First-principles data

Li₂ScMnSe₄ in P2/m, neutral Sc vacancy, 32-atom cell, from the pure elements by DFT-PBEsol => energy of formation 5.72 eV
RuAsP in P2/m, As-site Sn, 1 in 8 by PET-OMat-S (machine-learned potential) => substitution energy 1.32 eV
Sr₂Ir₃O₈ in C2/m, O-site S (site 3 of 3), 1 in 16 by DFT-r2SCAN => substitution energy 2.00 eV
Ba₂Ta₂O₇ in Cmcm by DFT-r2SCAN => a-axis length 4.040 Å, unit cell dimension b 27.44 Å, c-axis lattice parameter 5.880 Å
CaYAgS3 in P21/m, (100) surface, 7.3 Å film by DFT-HSE06 => computed energy band gap 1.64 eV
ordered Sn₀.₄Ge₀.₂Si₀.₄ in P1, Si-site Al (site 2 of 4), 1 in 12 by DFT-PBEsol (remark: doubtful) => substitution energy 0.32 eV
rutile ruthenia, O-site Si, 1 in 16 by BEEF-vdW => density of states N(E) averaged over approximately EF ± 0.4 eV 0.687 states/eV per atom
(010)-oriented ordered Zr₀.₆Ti₀.₄N surface in Immm, 8.9 Å film by HSE12s => density of states N(E) averaged over approximately EF ± 0.2 eV 0.451 states/eV per atom
La₂Ni₃Pd₃Au in Cm by WC => density of states N(E) averaged over approximately EF ± 0.4 eV 0.796 states/eV per atom
Sc₂Rh₆B in Fm3̄m by MACE-MPA-0 (machine-learned potential) (remark: without LO-TO splitting) => highest-frequency Γ mode without LO–TO splitting 554 cm⁻¹
Bi3GaO6 in P21/c, (001) surface, 8.1 Å film by HISS+SOC => computed energy band gap 3.58 eV
ZrRhAs in P-62m by PET-OMat-S (machine-learned potential) => Hill shear modulus 69.23 GPa, Young's modulus (Voigt–Reuss–Hill average) 182.9 GPa, C11 257.7 GPa, C12 123.0 GPa, C13 133.6 GPa, C33 239.3 GPa
ScNi4Zn in F-43m, neutral Ni vacancy, 24-atom cell, from the pure elements by DFT-HSE06 (remark: doubtful: it includes the strain energy of another functional's geometry) => energy of formation 1.41 eV
BaMg₂N₂O₈ in P3̄ by rSCAN => atomic volume 13.3 Å^3/atom
(010)-oriented Zr₃CoBi surface in P2₁/m, 7.9 Å film by DFT-PBEsol => density of states N(E) averaged over approximately EF ± 0.2 eV 1.091 states/eV per atom
ZnInGeN₃ in P2₁, Ge-site Si, 1 in 6 by DFT (LDA) (remark: doubtful: it includes the strain energy of another functional's geometry) => substitution energy -2.23 eV
BaLaNiO₄ in Cmcm by PBEsol+DMFT => computed energy band gap 0.00 eV
CoAgCu₄ in P4mm by DFT-PBEsol => net magnetization 0.27 μB per atom
TiTe₂ (titanium(IV) telluride) in P6₃mc, isolated sheet, 1 layer by LDA (VWN) => density of states N(E) averaged over approximately EF ± 0.2 eV 0.502 states/eV per atom
ZrTi₂N₄ in Cmcm, N-site Se (next to 2 Ti and 2 Zr), 1 in 24 by HISS => density of states N(E) averaged over approximately EF ± 0.4 eV 0.048 states/eV per atom
Mg₁₁YCu in C2/m, neutral Y on the Cu site, 52-atom cell, from the pure elements by MS-PBEl (remark: doubtful: it includes the strain energy of another functional's geometry) => energy of formation 1.18 eV
Bi₂In₂Sb₂Te₉ in C2/m, isolated sheet, 2 layers by HSE06+D3(BJ) => computed smallest valence-to-conduction band gap at the same k-point 0.774 eV
(100)-oriented ordered In₀.₄Ga₀.₆Sb surface in I4̄m2, 4.4 Å film by PBEsol+D3 => conduction band minimum below the vacuum level 3.80 eV
YCuPb in P63mc, (10-10) surface, 11.8 Å film by DFT-PBEsol => surface formation energy 1.47 J/m^2